wurtzite GaN (P63mc), Li on Ga's site next to interstitial Be, charge +1, spin 1/2, about Cs symmetry, nucleus: Ga with 4 N at 1.94 to 1.95 Å, 3.49 Å from the atom with the most spin | HSE06 (remark: the isotropic part lacks core polarization) | ⁶⁹Ga principal hyperfine coupling constant (smallest in magnitude) -10.7 MHz | intermediate-magnitude principal value of the ⁶⁹Ga hyperfine tensor -12.0 MHz | largest-magnitude principal value of the ⁶⁹Ga hyperfine tensor -12.2 MHz
zinc-blende GaP (F-43m), Ga on P's site, charge -1, spin 1/2, about Cs symmetry, nucleus: Ga with 3 P at 2.35 to 2.37 Å and 1 Ga at 2.52 Å, 2.52 Å from the atom with the most spin | HSE06 (remark: the isotropic part lacks core polarization) | ⁶⁹Ga principal hyperfine coupling constant (smallest in magnitude) 546 MHz | intermediate-magnitude principal value of the ⁶⁹Ga hyperfine tensor 548 MHz | largest-magnitude principal value of the ⁶⁹Ga hyperfine tensor 784 MHz
monoclinic gallium oxide, Li_Ga-Be_Ga complex, charge 0, spin 1/2, on the Ga site with 4 O at a mean 1.84 Å and the Ga site with 4 O at a mean 1.84 Å, about C1 symmetry, nucleus: Ga with 6 O at 1.94 to 2.09 Å, 3.23 Å from the atom with the most spin | HSE06 (remark: the isotropic part lacks core polarization) | ⁶⁹Ga principal hyperfine coupling constant (smallest in magnitude) -18.7 MHz | intermediate-magnitude principal value of the ⁶⁹Ga hyperfine tensor -19.5 MHz | largest-magnitude principal value of the ⁶⁹Ga hyperfine tensor -20.2 MHz
magnesium oxide, V_Mg-Ga_Mg complex, charge 0, spin 1/2, about Cs symmetry, nucleus: Ga with 6 O at 1.95 to 2.13 Å, part of the defect, 4.6 Å from the atom with the most spin | HSE06 (remark: HSE06, which gave the structure, may spread the hole too far; the isotropic part lacks core polarization) | ⁶⁹Ga principal hyperfine coupling constant (smallest in magnitude) -1.90 MHz | intermediate-magnitude principal value of the ⁶⁹Ga hyperfine tensor -2.54 MHz | largest-magnitude principal value of the ⁶⁹Ga hyperfine tensor -2.56 MHz
zinc-blende GaAs (F-43m), Si on As's site next to a vacancy of Ga, charge -1, spin 1/2, about Cs symmetry, nucleus: Ga with 4 As at 2.45 to 2.48 Å, 6.04 Å from the atom with the most spin, mean of 2 alike | HSE06 (remark: this charge is never the stable one; the isotropic part lacks core polarization) | ⁶⁹Ga principal hyperfine coupling constant (smallest in magnitude) 58.6 MHz | intermediate-magnitude principal value of the ⁶⁹Ga hyperfine tensor 59.3 MHz | largest-magnitude principal value of the ⁶⁹Ga hyperfine tensor 72.4 MHz